cubic NiBiSe (nickel bismuth selenide) in P213, (001) facet, 6.1 Å film by hybrid DFT (HSE06) -> calculated band gap 0.51 eV
orthorhombic CaAu5GaGe (calcium gold gallium germanide) in Imm2 by SevenNet-0 (machine-learned potential) -> cell volume per atom 20.3 Å3/atom